{"compound": "hexagonal PdScGe", "space_group": "P-62m", "system": "DFT-r2SCAN optimised crystal structure", "method": "PBEsol + Boltzmann transport with a constant relaxation time", "remark": "the same calculation in r2SCAN missed its lab check on Hall coefficients for a constant mean free path", "normal Hall coefficient at 295 K (low field along a, negative for n-type conduction) [×10⁻¹⁰ m³/C]": 1.82, "R_H (ordinary, B → 0, B ∥ c, T = 295 K, negative if electron-like) [×10⁻¹⁰ m³/C]": 0.352, "direction-averaged initial slope dρ_H/dB of the ordinary Hall resistivity at 295 K (negative if electron-like) [×10⁻¹⁰ m³/C]": 1.33}
{"compound": "Zr2CS MAX phase", "space_group": "P63/mmc", "system": "r2SCAN structure", "method": "PBEsol + Boltzmann transport with a constant relaxation time", "remark": "the same calculation in r2SCAN missed its lab check on Hall coefficients for a constant mean free path; so anisotropic that a polycrystal's value can lie far from the mean", "normal Hall coefficient at 295 K (low field along a, negative for n-type conduction) [×10⁻¹⁰ m³/C]": -23.8, "R_H (ordinary, B → 0, B ∥ c, T = 295 K, negative if electron-like) [×10⁻¹⁰ m³/C]": -10.9, "direction-averaged initial slope dρ_H/dB of the ordinary Hall resistivity at 295 K (negative if electron-like) [×10⁻¹⁰ m³/C]": -19.5}
{"compound": "CaPdIn2", "space_group": "Cmcm", "system": "r2SCAN structure, axes a < c < b", "method": "r2SCAN + Boltzmann transport with a constant mean free path", "remark": "this method missed its lab check; a component's sign depends on the scattering that is assumed; the bands' parts of the mean Hall coefficient nearly cancel, so unequal scattering could change even its sign", "normal Hall coefficient at 295 K (low field along a, negative for n-type conduction) [×10⁻¹⁰ m³/C]": -0.636, "ordinary R_H at 295 K (H ∥ b, low-field limit, negative if electron-like) [×10⁻¹⁰ m³/C]": 4.17, "R_H (ordinary, B → 0, B ∥ c, T = 295 K, negative if electron-like) [×10⁻¹⁰ m³/C]": -1.05, "direction-averaged initial slope dρ_H/dB of the ordinary Hall resistivity at 295 K (negative if electron-like) [×10⁻¹⁰ m³/C]": 0.827}
{"compound": "hexagonal GaAuZr", "space_group": "P-6m2", "system": "DFT-r2SCAN optimised crystal structure", "method": "r2SCAN + SOC + Boltzmann transport with a constant relaxation time", "remark": "the same calculation in r2SCAN missed its lab check on Hall coefficients for a constant mean free path; the mean Hall coefficient's sign depends on the scattering that is assumed", "normal Hall coefficient at 295 K (low field along a, negative for n-type conduction) [×10⁻¹⁰ m³/C]": 19.0, "R_H (ordinary, B → 0, B ∥ c, T = 295 K, negative if electron-like) [×10⁻¹⁰ m³/C]": 46.0, "direction-averaged initial slope dρ_H/dB of the ordinary Hall resistivity at 295 K (negative if electron-like) [×10⁻¹⁰ m³/C]": 28.0}
{"compound": "B2 IrSc", "system": "DFT-r2SCAN optimised crystal structure", "method": "r2SCAN + SOC + Boltzmann transport with a constant relaxation time", "remark": "the same calculation in r2SCAN missed its lab check on Hall coefficients for a constant mean free path", "weak-field ordinary Hall coefficient at 295 K [×10⁻¹⁰ m³/C]": 16.5}
{"compound": "hexagonal CoZr6As2", "space_group": "P-62m", "system": "DFT-r2SCAN optimised crystal structure", "method": "LAK + Boltzmann transport with a constant mean free path", "remark": "the same calculation in r2SCAN missed its lab check; so anisotropic that a polycrystal's value can lie far from the mean", "normal Hall coefficient at 295 K (low field along a, negative for n-type conduction) [×10⁻¹⁰ m³/C]": -1.56, "R_H (ordinary, B → 0, B ∥ c, T = 295 K, negative if electron-like) [×10⁻¹⁰ m³/C]": 12.5, "direction-averaged initial slope dρ_H/dB of the ordinary Hall resistivity at 295 K (negative if electron-like) [×10⁻¹⁰ m³/C]": 3.12}
{"compound": "LaRhIn2", "space_group": "Cmcm", "system": "r2SCAN structure, axes a < c < b", "method": "LAK + Boltzmann transport with a constant relaxation time", "remark": "the same calculation in r2SCAN missed its lab check on Hall coefficients for a constant mean free path", "normal Hall coefficient at 295 K (low field along a, negative for n-type conduction) [×10⁻¹⁰ m³/C]": -1.58, "ordinary R_H at 295 K (H ∥ b, low-field limit, negative if electron-like) [×10⁻¹⁰ m³/C]": 7.83, "R_H (ordinary, B → 0, B ∥ c, T = 295 K, negative if electron-like) [×10⁻¹⁰ m³/C]": 1.59, "direction-averaged initial slope dρ_H/dB of the ordinary Hall resistivity at 295 K (negative if electron-like) [×10⁻¹⁰ m³/C]": 2.62}
{"compound": "hexagonal PdMg3", "space_group": "P6_3/mmc", "system": "DFT-r2SCAN optimised crystal structure", "method": "LAK + Boltzmann transport with a constant mean free path", "remark": "the same calculation in r2SCAN missed its lab check; a component's sign depends on the scattering that is assumed", "normal Hall coefficient at 295 K (low field along a, negative for n-type conduction) [×10⁻¹⁰ m³/C]": -0.085, "R_H (ordinary, B → 0, B ∥ c, T = 295 K, negative if electron-like) [×10⁻¹⁰ m³/C]": 0.580, "direction-averaged initial slope dρ_H/dB of the ordinary Hall resistivity at 295 K (negative if electron-like) [×10⁻¹⁰ m³/C]": 0.137}